With DFT (r2SCAN), we obtain for neutral v$_\text{C}$ in Hf$_{2}$Zr$_{2}$CN$_{3}$ (R$\bar{3}$m, #166) (supercell of 32 atoms) an average outward movement of the atoms coordinating the defect site of 0.064 Å and a largest displacement of a host atom of 0.064 Å.

Calculations on neutral Ag$_\text{Cr}$ (site 2 of 2) in AgInCr$_{2}$O$_{8}$ (I$\bar{4}$, #82) (supercell of 24 atoms) with DFT (PBE) (remark: doubtful) yield an average outward movement of the atoms coordinating the defect site of 0.337 Å and a largest displacement of a host atom of 0.593 Å.

Calculations on a neutral Cd vacancy (site 1 of 2) in Cd3ZnS2Te2 (Cmm2) (32-atom cell) with DFT (r2SCAN) yield an average outward movement of the atoms coordinating the defect site of -0.307 Å and a largest displacement of a host atom of 0.727 Å.

Calculations on a neutral N vacancy (site 5 of 5) in YSc2In2N5 (R3m) (30-atom cell) with DFT (r2SCAN) yield an average outward movement of the atoms coordinating the defect site of 0.064 Å and a largest displacement of a host atom of 0.146 Å.

With DFT (PBE), we obtain for neutral v$_\text{O}$ (next to 2 Nb) in K$_{2}$TaNbO$_{6}$ (P4/mmm, #123) (supercell of 40 atoms) an average outward movement of the atoms coordinating the defect site of 0.210 Å and a largest displacement of a host atom of 0.210 Å.

Calculations on neutral v$_\text{W}$ in scheelite SrWO$_{4}$ (supercell of 24 atoms) with DFT (PBEsol) yield an average outward movement of the atoms coordinating the defect site of -0.497 Å and a largest displacement of a host atom of 0.546 Å.

Calculations on neutral v$_\text{H}$ in Mg$_{2}$H$_{2}$O$_{3}$ (P$\bar{3}$m1, #164) (supercell of 28 atoms) with r2SCAN+D3(BJ) yield an average outward movement of the atoms coordinating the defect site of 0.083 Å and a largest displacement of a host atom of 0.297 Å.

Calculations on neutral v$_\text{C}$ in Ti$_{2}$HfCN$_{2}$ (P$\bar{3}$m1, #164) (supercell of 24 atoms) with DFT (r2SCAN) yield an average outward movement of the atoms coordinating the defect site of 0.099 Å and a largest displacement of a host atom of 0.100 Å.